Computed values

Task: estimate the ωB97M-V//ωB97X-D3(BJ) result for the gas-phase dissociation GeCl(OH) → Ge(OH) + Cl (remark: not checked against measurements).
Answer: D_0 4.30 eV

Task: estimate the r²SCAN+rVV10 result for a rearranged form of amorphous SiO2 with free OH, after adsorbing 4.1 HF per nm² (1.45 nm² cell) (remark: a rebuilt layer, which a real surface needn't reach; one patch of a glass that a learned potential made).
Answer: mean Bader charge of added H bonded to 1 O 0.63 e and mean H-O bond length for added H bonded to 1 O 0.969 angstrom

Task: estimate the B2GP-PLYP-D3(BJ)//ωB97X-D3(BJ) result for the gas-phase dissociation MoFCl2 → MoCl2 + F (remark: not checked against measurements).
Answer: D_0 5.22 eV

Task: estimate the B2GP-PLYP-D3(BJ)//ωB97X-D3(BJ) result for the electron-induced dipolar dissociation of gaseous SeO(OH)<sub>2</sub> into O⁻ and Se(OH)<sub>2</sub>⁺ (remark: not checked against measurements).
Answer: thermochemical threshold E<sub>th</sub>(0 K) 11.42 eV

Q: What does optB88-vdW//r²SCAN+rVV10 give for the reaction CoCp(CO)2 → Co(CO)2* + C5H5* (CoCp(CO)2 = dicarbonyl(cyclopentadienyl)cobalt) on a-Al<sub>2</sub>O<sub>3</sub> slab with 7.2 surface OH per nm² (1.11 nm² supercell) (remark: r2SCAN+rVV10 missed its lab check on barriers; a higher saddle may lie on the way; includes a surface proton's move; one patch of a glass that a learned potential made; other bonds change too; the saddle covers only part of the step; the slab has a lower form)?
A: The activation barrier from the adsorbed state is 2.24 eV.

Q: What does HISS give for the N<sub>Al</sub> defect in w-aluminum nitride (total spin moment of 1 μB in the +1 charge state and 0 μB in the 0 charge state) (remark: such values missed their lab check)?
A: The ΔE<sub>rel</sub> at q = +1, initial geometry q = 0 is 1.70 eV, the mean number of phonons emitted (Huang–Rhys factor) on relaxing in charge state +1 from the charge 0 geometry is 25, the accepting-mode phonon energy ħΩ for charge state +1, along the +1/0 configuration coordinate is 64 meV, the ΔE<sub>rel</sub> at q = 0, initial geometry q = +1 is 0.99 eV, the mean number of phonons emitted (Huang–Rhys factor) on relaxing in charge state 0 from the charge +1 geometry is 13 and the accepting-mode phonon energy ħΩ for charge state 0, along the +1/0 configuration coordinate is 69 meV.

Task: estimate the scalar-relativistic ωB97M-V result for an isolated pair of neutral Pd and Au atoms (lowest electronic state found, relative to the separate atoms) (remark: not checked against measurements).
Answer: interatomic potential at 0.9 Å 449.6 eV, interatomic potential at 1 Å 280.5 eV, interatomic potential at 1.1 Å 179.7 eV, interatomic potential at 1.2 Å 116.3 eV, interatomic potential at 1.3 Å 76.05 eV and interatomic potential at 1.4 Å 49.06 eV

Task: estimate the r2SCAN result for polar Pca2₁ ZrO<sub>2</sub> containing Gd on 6.25% of cation sites together with compensating O-site vacancies on 1.56% of O sites ((111) film, +1% biaxial strain, one Zr<sub>30</sub>Gd<sub>2</sub>O<sub>63</sub> SQS) (remark: not checked against measurements; 4f levels left out).
Answer: theoretical VBM–CBM gap (counting any defect levels) 4.0 eV

Task: estimate the RPBE + transition-state theory with r²SCAN vibrations result for the V<sub>Hf</sub> defect in Al<sub>3</sub>Hf (I4/mmm, No. 139) (D0_22 structure) (remark: the same calculation in r2SCAN missed its lab check on diffusion in compounds).
Answer: log10 D<sub>defect</sub> (cm²/s) at 300 °C, in-plane (⊥ c) -24.3

Task: estimate the r²SCAN on r²SCAN+rVV10 geometries result for an N atom (in C6H18N3Sn; bonded to 2 C and Sn; one of 2 alike) of reacted Sn(NMe2)4 (split into C6H18N3Sn (on Ru) and C2H7N (with H from the slab, with no bond to the surface)) on H_fcc/Ru(0001) at θ_H = 1 (surface coverage 0.99 nm⁻²) (remark: other products may be lower; a charge-transfer final state, so the main line may lie higher).
Answer: N Bader charge (core-hole state, incl. hole charge) -1.19 e and gain in QTAIM electron population of the adsorbate due to the core hole (exaggerates the charge transfer) 0.64

Q: What does r²SCAN-D4//ωB97X-D3(BJ) give for the gas-phase dissociation SeCl(NEtMe) → SeCl + NEtMe (remark: not checked against measurements)?
A: The D_0 is 2.17 eV.

Task: estimate the transition-state theory on r²SCAN+rVV10 result for one Ar atom in hydrogenated amorphous Si network (H<sub>12</sub>Si<sub>108</sub>) in which 10% of the atoms are H (bottleneck of one simulation box, all-Si ring of size 11, nearest atom of the unperturbed glass 1.8 Å from the center, minimum guest–host separation r(Ar···H) = 2.40 Å) (remark: not checked against measurements; a learned potential made the glass; bonds of the glass change; uncertain by an order of magnitude or more; a real film may be far more permeable).
Answer: log10 permeability coefficient (mol m⁻¹ s⁻¹ Pa⁻¹) for that cell at 25 °C, dilute gas -85.7, log10 permeability coefficient (mol m⁻¹ s⁻¹ Pa⁻¹) for that cell at 200 °C, dilute gas -59.3 and log10 permeability coefficient (mol m⁻¹ s⁻¹ Pa⁻¹) for that cell at 400 °C, dilute gas -45.9

Q: What does r2SCAN give for heavily boron-doped 3C-SiC (F-43m, doping concentration 1.8×10²¹ cm⁻³, 3.7% Si-site substitution) (periodically repeated neutral dopants, lattice constants fixed at the undoped r2SCAN values, no SOC) (remark: not checked against measurements)?
A: The rigid-band Fermi energy measured downward from the valence band edge of the dopant-free host at matched hole density is 0.180 eV and the rigid-band DOS at E<sub>F</sub> of the host at the same p-type carrier concentration is 1.4e+22 per eV per cm³.

Q: What does HSE06 on r²SCAN geometries give for an O atom (bonded to 2 In, 1 Ga and 1 Zn; 2.70 Å from the defect) at an O vacancy holding two H (charge 0; as two H on metals; the missing O was bonded to 1 In, 1 Ga and 1 Zn; nearest metals Ga at 1.8 Å, Zn at 2.2 Å, In at 2.3 Å, Zn at 2.8 Å and Ga at 3.6 Å) in glassy InGaZnO<sub>4</sub> (remark: such values missed their lab check; a learned potential made the glass; includes a lasting rearrangement of the glass)?
A: The ¹⁷O quadrupole coupling constant (C_Q) is -3.51 MHz.

Q: What does r2SCAN give for Cl interstitial in amorphous Ga-Zn-O (Ga:Zn = 1:2) (at a site where it rests at charge -1 as a chloride ion, with Cl bonded to Zn at 2.23 Å, Zn at 2.55 Å, Zn at 2.76 Å, Zn at 2.85 Å, Fermi level at the conduction band minimum, against ½Cl2) (remark: a learned potential made the glass; not checked against measurements; one site in one model)?
A: The defect formation energy E^f[X^q] for q = -1 is -0.55 eV.

Q: What does HSE06 ΔSCF on r²SCAN+rVV10 geometries give for a surface Hf atom (bonded to 5 O and F, and to Cl of the adsorbate; 3.2 Å below the adsorbate-free surface's top heavy atom) beside reacted MoO2Cl2 (split into ClMoO2 (on Hf and O) and Cl (on Hf)) on am-HfO<sub>2</sub> with a surface F concentration of 6.7 at./nm² (surface coverage 0.84 nm⁻²) (remark: its lab check passed, but had no case like this; one small patch, and a learned potential made the glass; the surface is metastable, as it has a lower form; other products may be lower; less sure for a transition metal in a compound)?
A: The Hf 4f7/2 BE shift from the substrate signal is 0.25 eV.

Task: estimate the ωB97M-V//ωB97X-D3(BJ) result for the gas-phase reaction e + AsFCl → AsCl + F⁺ + 2e (remark: not checked against measurements).
Answer: thermochemical threshold E<sub>th</sub>(0 K) 21.81 eV

Q: What does harmonic transition-state theory on optB88-vdW//rev-vdW-DF2 give for the reaction Al(Me-amd)(CH3)2* → Al(Me-amd)(CH3)* + CH3* on Al/Ni-terminated NiAl(110) (Me-amd: N,N'-dimethylacetamidinate) (remark: the same calculation in rev-vdW-DF2 missed its lab check on barriers)?
A: The log10(k<sub>f</sub>/s⁻¹) at 200 °C is 10.7, the log10(k<sub>f</sub>/s⁻¹) at 300 °C is 11.1, the log10(k<sub>f</sub>/s⁻¹) at 400 °C is 11.4, the base-10 logarithm of the per-site reverse rate constant in s⁻¹ at 300 °C and unit coverages is 11.0 and the base-10 logarithm of the reactive sticking coefficient at 300 °C is 0.0.

Task: estimate the PBEsol result for the Al adatom on CuAl(11-1) (C2/m phase, Al-terminated) (surface atoms shifted to the lowest-energy configuration found at the cut's own periodicity, cell setting with β = 125°) (remark: the same calculation in r2SCAN missed its lab check on pure metals' adatoms; its lowest form is Al vacancy plus 2 × Al adatom; a lower form of the defect may exist; this form of the face wouldn't be stable in equilibrium; the path runs obliquely to this direction).
Answer: energy barrier to migration parallel to [1-10] 0.72 eV, migration barrier along [1-10] relative to the lowest metastable state on the path 0.45 eV, migration energy perpendicular to [1-10] 0.72 eV and E<sub>m</sub> across [1-10] (from the lowest metastable state on the path) 0.45 eV

Q: What does ωB97M-V//ωB97X-D3(BJ) give for the gas-phase dissociation GeHBr → GeBr + H (remark: not checked against measurements)?
A: The D_0 is 2.75 eV.

Task: estimate the rev-vdW-DF2 result for SiCl2N(C(CH3)(NCH3))(CH3) adsorbed on Ni/Si-terminated NiSi(010) (axes b < a < c).
Answer: q<sub>Bader</sub>(ads) -1.38 e, work function shift on adsorption at 1 adsorbate per 1.16 nm² -0.32 eV and top harmonic vibrational frequency of the adsorbed species 3040 cm⁻¹

Task: estimate the transition-state theory on r²SCAN+rVV10 result for tricarbonyl(trimethylenemethane)ruthenium adsorbed on a full inhibitor layer of HCOOH (bound by HCOOH + NH2* → CHO2* + NH3; 4.3 per nm²) on amorphous Si3N4 with 4.3 NH2 and 4.3 NH per nm² (1.16 nm² cell, gas at 10 Pa) (remark: not checked against measurements; one patch of a glass that a learned potential made; the slab has a lower form; with estimated vibrations).
Answer: log10(θ) at adsorption-desorption equilibrium for the intact molecule, 250 °C, reactions ignored -8.4

Task: estimate the ωB97M-V/SMD//B3LYP-D4 result for the reaction of Si(NH<sub>2</sub>)<sub>3</sub>–NHBH<sub>2</sub> (model compound for SiBN) with HF and the H<sub>3</sub>O⁺ ion that cleaves the Si–N linkage in water (3 additional explicit water molecules, 1 M preassociated etchant, associative pathway) (remark: this method missed its lab check).
Answer: ΔG<sub>RC</sub> relative to isolated reactants (T = 25 °C) -26.1 kJ/mol, G<sub>rel</sub> of the 1st TS (forming Si–O bond, 25 °C, zero at separated reactants) -20.7 kJ/mol, ΔG(INT1, adduct) at 25 °C relative to separated reactants -43.5 kJ/mol, ΔG of the second intermediate vs. separated reactants (adduct, 25 °C) -93.6 kJ/mol, ΔG‡ of TS3 (step with 2 H transfers) with respect to the separated reactants at 25 °C -70.4 kJ/mol and Gibbs energy ΔG at 25 °C of the third intermediate (an adduct) referenced to infinitely separated reactants -94.0 kJ/mol

Task: estimate the HSE06 on r²SCAN geometries result for the antiphase boundary on (110) in SiC (F-43m) (after sliding sideways from the ideal structure, under 3% compressive strain along the plane's normal, counting the work against that constant stress, repeated every 28 Å) (remark: not checked against measurements; a shift away from the gap comes only from the repetition; not converged with the faults' spacing).
Answer: theoretical BGN 0.803 eV, ΔE<sub>v</sub> relative to the perfect crystal 0.843 eV and conduction band offset relative to the perfect crystal (positive upward) 0.039 eV

Task: estimate the RPBE//r²SCAN+rVV10 result for the etch step *Zr + *OH + HF(g) → *Zr-F + H2O(g) (HF turning OH into H2O) on hydroxylated m-ZrO<sub>2</sub>(001) (7.5 bridging OH nm⁻²) (1.07 nm² surface cell) (remark: not checked against measurements).
Answer: activation energy from the adsorbed state 0.16 eV, transition state energy with respect to the separated reactants 0.01 eV and E<sub>a</sub>,rev (from the adsorbed products) 0.40 eV

Task: estimate the HSE06-D3(BJ)//r²SCAN+rVV10 result for the reaction H* + H* → H2(g) (recombinative desorption) at the two atoms of one dimer (Si-H and Si-H) on otherwise clean Si(001)-2×1 in which one Ge atom sits in the nearest like top site that has no bond to the site (2.36 nm² surface cell) (remark: not checked against measurements).
Answer: energy of reaction to the separated products 2.02 eV, energy of reaction to the adsorbed products (desorption not included) 1.92 eV and energy required to desorb the gaseous product 0.10 eV

Q: What does B2GP-PLYP-D3(BJ)//ωB97X-D3(BJ) give for gaseous IrO(OH) (name: hydroxooxoiridium) (remark: not checked against measurements)?
A: The adiabatic ionisation energy is 9.68 eV, the vertical first electron affinity is 1.13 eV, the adiabatic electron affinity (EA_a) is 1.80 eV and the anion VDE is 2.59 eV.

Task: estimate the HISS + one-dimensional multiphonon theory with HSE06 coupling result for the C<sub>i</sub> defect in β-gallium(III) oxide (C2/m, No. 12) (spin state with total moment 1 μB for defect charge +1 and 0 μB for defect charge 0, metastable form of the defect at charge +1) (remark: one charge is never the lowest (negative U); the host also self-traps holes; such values missed their lab check badly, and real capture can be far faster).
Answer: direct MPE hole capture cross section at 300 K (initial charge 0) 5.2e-24 cm²

Task: estimate the transition-state theory on r²SCAN-D4//PBE0-D3(BJ) result for the gas-phase reaction Mo(NtBu)2(NMe2)2 + NH3 → Mo(NtBu)2(NH2)(NMe2) + HNMe2 (remark: not checked against measurements; the barrier from the reactants' complex may be much higher).
Answer: log10(k<sub>obs</sub>/s⁻¹) under pseudo-first-order conditions, 100 Pa co-reactant, 200 °C -2.6, log10(k<sub>obs</sub>/s⁻¹) under pseudo-first-order conditions, 100 Pa co-reactant, 300 °C -1.7 and log10(k<sub>obs</sub>/s⁻¹) under pseudo-first-order conditions, 100 Pa co-reactant, 400 °C -1.1

Task: estimate the rev-vdW-DF2 result for the HCO* ⟶ CO* + H* dissociation on the mixed Ru/Si-terminated (110) facet of RuSi (CsCl type) (remark: the saddle is mainly another motion than the bond's breaking).
Answer: transition-state C–H bond length for the bond being broken 1.15 angstrom, magnitude of the imaginary frequency at the transition state in the rigid-slab approximation 301 cm⁻¹, net QTAIM charge on the adsorbate in the transition state -0.19 e and zero-point energy contribution to the forward activation barrier -0.07 eV

Task: estimate the scalar-relativistic LDA result for the Ar–Sr pair (neutral atoms, isolated) (zero of energy at infinitely separated atoms, lowest electronic state obtained) (remark: not checked against measurements).
Answer: interatomic potential at 3.25 Å 0.047 eV, interatomic potential at 3.5 Å 0.002 eV, interatomic potential at 3.75 Å -0.022 eV and interatomic potential at 4 Å -0.034 eV

Task: estimate the ωB97M-V//r²SCAN+rVV10 with a CCSD(T) cluster correction result for the etch step (*Si)2SiCl2 + HCl(g) → (*Si)SiCl3 + *SiH (HCl breaking the Si-Si back bond; once the site has reacted with 1 HCl) on Si(111) with a full layer of Cl, one on each top Si atom (1.15 nm² surface cell) (remark: r2SCAN+rVV10 missed its lab check on barriers; includes the strain of a crowded layer).
Answer: activation energy from the adsorbed state 3.11 eV, transition state energy with respect to the separated reactants 2.95 eV, backward reaction barrier 2.85 eV and effective barrier, defined as the largest rise from any state to a later state 3.11 eV